DFT results

formula & symmetry & case & method & remark & result \\
\hline
strontium hafnium tin oxide Sr$_2$HfSnO$_6$ & P4/mcc, No. 124 & - & DFT-PBEsol & - & electron effective mass 0.45 m_e \\
PbSiC$_2$ & P3m1, No. 156 & -2% biaxial strain parallel to (0001) & DFT (LDA) & - & volume 13 Å³/atom \\
NiAs-type BeTe & P63/mmc & - & DFT-PBEsol & - & formation energy 0.1 eV/atom \\
TiSrO$_2$Se & Pmm2, No. 25 & - & DFT (LDA) & - & longest distance from O to its first shell of neighbours 1.913 Å \\
ScKPBr & R3m, No. 160 & - & DFT-PBE & - & shear modulus (Hill average) 17.65 GPa; Young's modulus (Hill average) 45.07 GPa; elastic constant C11 62.03 GPa; elastic constant C12 25.89 GPa; elastic constant C13 17.35 GPa \\
ScGaAl2O6 & R3 & R3 order with 50% unlike pairs & DFT-PBE & - & hole mass (harmonic mean over directions) 2.250 m_e \\
scandium oxide & R$\bar{3}$, No. 148 & - & DFT (r2SCAN) & doubtful: it includes the strain energy of another functional's geometry & energy relative to the R-3c structure 60.81 meV/atom \\
B$_4$NAs$_3$ & Pmm2, No. 25 & - & DFT-PBEsol & - & formation energy 0.0 eV/atom \\
h-boron nitride & - & -4.5% biaxial strain parallel to (0001) & r2SCAN+rVV10 & - & electron effective mass 0.54 m_e \\
BiScCaTe$_2$Se$_2$ & P2/m, No. 10 & - & PET-OMat-S (machine-learned potential) & - & lowest optical phonon at the zone centre (negative if imaginary) 47.40 cm⁻¹ \\
iron monoboride & Pnma, No. 62 & -1.5% biaxial strain parallel to (001) & DFT-PBEsol & - & longest distance from B to its first shell of neighbours 1.781 Å; strain normal to the (001) plane 1.301 % \\
ZrHfGe$_2$O$_8$ & I$\bar{4}$, No. 82 & +1% biaxial strain parallel to (001) & DFT-PBE & - & energy relative to the unstrained cell 2.563 meV/atom; mean in-plane stress, positive in tension 4.224 GPa \\